DFT results

Within r2SCAN+rVV10, the etch step (*O)3SiF + H2O(g) → (*O)2SiF(OH) + *OH (H2O breaking the Si-O back bond; once the site has reacted with 1 HF) on bare α-quartz SiO2(0001), closed by siloxane bridges (1.44 nm² cell) is found to have a ZPE correction to E_a (adsorbed state → TS) of -0.07 eV, a ZPE(TS) − ZPE(separated reactants) of 0.00 eV, a ZPE correction to the reactant adsorption energy of 0.06 eV and a zero-point vibrational energy (ZPVE) contribution to the reaction energy from isolated reactants to product of 0.07 eV. Within r2SCAN+rVV10, the etch step Cl2(g) → Cl (on 1 Al) + Cl (on 1 O), with the surface's O-Al formed (Cl2 breaking its Cl-Cl bond) on adsorbate-free α-Al₂O₃(0001) (simulation cell with a 1.37 nm² cross-section parallel to the surface) is found to have a ΔZPE of activation from the adsorbed state of -0.01 eV, a zero-point correction to the apparent activation barrier, measured from the separated reactants of 0.01 eV, a zero-point correction to the adsorption energy before reaction of 0.02 eV and a change in zero-point energy from the separated reactants to the product of 0.03 eV. The reaction O-H* + Y(MeCp)3 → O-Y(MeCp)2* + MeCpH (first ligand exchange) on hydroxylated bixbyite Y₂O₃(111) with 3.1 bridging OH/nm² (cell cross-section 1.94 nm² parallel to the surface) was studied in r2SCAN+rVV10, where its zero-point vibrational energy (ZPVE) correction to the barrier height, measured from the adsorbed state equals -0.16 eV, its ΔZPE of the transition state relative to the separated reactants equals -0.13 eV, its zero-point energy correction to the adsorption energy before reaction equals 0.03 eV and its zero-point vibrational energy (ZPVE) correction to the reaction energy between separated reactants and separated products equals -0.02 eV. The reaction Si2Cl6(g) + H* → SiCl3* + SiHCl3(g) (exchange with a surface group; the two bonds swap partners) at a surface Ge atom on Ge(110) surface with H termination (cell cross-section 1.36 nm² parallel to the surface) was studied in r2SCAN+rVV10, where its zero-point vibrational energy (ZPVE) correction to the barrier height, measured from the adsorbed state equals 0.01 eV, its ΔZPE of the transition state relative to the separated reactants equals 0.02 eV, its zero-point energy correction to the adsorption energy before reaction equals 0.01 eV and its zero-point vibrational energy (ZPVE) correction to the reaction energy between separated reactants and separated products equals 0.03 eV. Within r2SCAN+rVV10, the etch step *PdF + *F → PdF2(g) (the Pd is an adatom, and takes F from the terrace) on Pd(111) with a terrace F coverage of 3.8 nm⁻² (simulation cell with a 1.05 nm² cross-section parallel to the surface) (remark: r2SCAN+rVV10's magnetism here may be an artefact; the saddle may be that of another motion) is found to have a zero-point correction to the activation barrier of -0.01 eV. The reaction Co(CO)3(NO) → Co(CO)2(NO)* + CO (neutral ligand's displacement) on hydroxylated monoclinic HfO₂(-111) with 2.3 terminal and 2.3 bridging OH/nm² (cell cross-section 1.31 nm² parallel to the surface) was studied in r2SCAN+rVV10 (remark: a more strongly bound state lies off this path), where its zero-point vibrational energy (ZPVE) correction to the barrier height, measured from the adsorbed state equals -0.07 eV and its zero-point energy correction to the adsorption energy before reaction equals 0.03 eV. Within r2SCAN+rVV10, the reaction N-SiHCl2* + NH2 → N-SiCl2* + NH3 (hydrogen abstraction by a radical; following N-H* + SiHCl3 → N-SiHCl2* + HCl; the grafted Si is bonded to one NH of the surface) on (0001)-oriented beta-Si₃N₄ with surface concentrations of 6.0 NH₂/nm2 and 6.0 NH/nm2 (calculated in a cell of 1.50 square nanometers) is found to have a ΔZPE (adsorbed reactants → transition state) of -0.01 eV, a zero-point energy of the transition state relative to that of the isolated reactants of 0.03 eV and a change in zero-point energy from isolated reactants to isolated products of 0.16 eV. The reaction SiH3* → SiH2* + H* (decomposition of an adsorbed fragment; the group's H moves to a surface Al atom that is three or more bonds from its site, and its Si atom bonds to a surface N atom that is two bonds from its site) at two bonded surface atoms (Al-H and N-SiH3) on otherwise clean AlN(10-10) (1.23 nm² cell) was studied in r2SCAN+rVV10, where its zero-point correction to the activation barrier equals -0.07 eV and its zero-point correction to the reaction energy equals -0.06 eV. The etch step *ZnF + HF(g) → *ZnF-F + H (on 1 O), where F is shared with Zn and Zn (HF splitting its H-F bond) on wurtzite ZnO(10-10), fluorinated, F coverage 11.9 nm⁻² (before the step the site Zn has bonds of 1.88, 1.93 and 1.99 (to O) and 2.05 Å (to F), 1.34 nm² slab cell) was studied in r2SCAN+rVV10 (remark: the saddle covers only a later part of the step; the surface is metastable, as it has a lower form), where its zero-point correction to the activation barrier (from the start of the path) equals 0.03 eV and its ZPE(TS) − ZPE(separated reactants) equals 0.10 eV. The reaction Be (adatom) + Ga (top layer) → Be (top layer) + Ga (adatom) (an adatom's exchange into the top layer) on bare GaP(110) (cell cross-section 1.25 nm² parallel to the surface) was studied in r2SCAN+rVV10, where its zero-point correction to the activation barrier equals 0.00 eV and its ΔE_ZPE of the reaction equals 0.03 eV. The reaction SiH2(g) + H* → SiH3* (insertion in a surface bond) at a surface N atom on H-passivated GaN(000-1) (three-quarters of the surface atoms H-terminated, A = 1.05 nm² per cell) was studied in r2SCAN+rVV10, where its zero-point vibrational energy (ZPVE) correction to the barrier height, measured from the adsorbed state equals -0.16 eV. The reaction PH2C(CH3)3(g) → PHC(CH3)3* + H* (dissociative adsorption; PHC(CH3)3 goes to the Ga atom and H to the As atom) at two bonded surface atoms (bare Ga and bare As) on (2×2) reconstruction of clean GaAs(111)A (cell cross-section 1.66 nm² parallel to the surface) was studied in r2SCAN+rVV10, where its zero-point vibrational energy (ZPVE) correction to the barrier height, measured from the adsorbed state equals -0.12 eV, its ΔZPE of the transition state relative to the separated reactants equals -0.10 eV, its zero-point energy correction to the adsorption energy before reaction equals 0.03 eV and its zero-point correction to ΔE_rxn, from the separated reactants to the product equals -0.02 eV. Within r2SCAN+rVV10, the ligand transfer F* + TiCl4 → Cl* + TiFCl3, which hands Cl to a top Zr atom (originally bonded to 5 F and 3 O; already with 2 Cl in place of as many F) on m-ZrO₂(-111) fluorinated to 18.0 F per nm² (simulation cell with a 1.33 nm² cross-section parallel to the surface) (remark: a ligand has nearly transferred in the adsorbed state; other bonds change too; the saddle covers only part of the step; the starting surface has a lower form; the surface is metastable, as it has a lower form) is found to have a ΔZPE of activation from the adsorbed state of 0.00 eV. Within r2SCAN+rVV10, the etch step *WO2F + *F → WO2F2(g) (the W is an adatom, and takes F from the terrace) on W(110) with a terrace F coverage of 0.9 nm⁻² (simulation cell with a 1.13 nm² cross-section parallel to the surface) (remark: the saddle may be that of another motion) is found to have a zero-point correction to the activation barrier of -0.01 eV. The etch step *SbH2 + *SbH → *Sb + SbH3(g) (SbH3 forming from SbH2 and a neighbouring SbH; once the site has reacted with 3 HCl) on bare (110)-oriented GaSb substrate (computational cell spanning 1.58 nm² in the surface plane) was studied in r2SCAN+rVV10 (remark: the initial surface may have a lower form; the path doesn't form the gaseous product), where its zero-point correction to the activation barrier equals -0.06 eV. Within r2SCAN+rVV10, the etch step Cl2(g) → Cl (on a further Ge) + Cl (on a further Si), with the surface's Ge-Si parted (the first reaction of Cl2 near the Si-Ge dimer bond of (*GeH)(*Si)2SiH) on H-covered Si₀.₅Ge₀.₅(100) surface (2×1, 1 H on each dimer atom) (at a site with one Si that starts bonded to H at 1.49, Si at 2.35, Si at 2.36 and Ge at 2.46 Å, 1.22 nm² cell) (remark: one random arrangement of the alloy) is found to have a ZPE correction to E_a (adsorbed state → TS) of 0.00 eV, a ZPE(TS) − ZPE(separated reactants) of 0.01 eV, a ZPE correction to the reactant adsorption energy of 0.02 eV and a zero-point vibrational energy (ZPVE) contribution to the reaction energy from isolated reactants to product of 0.03 eV.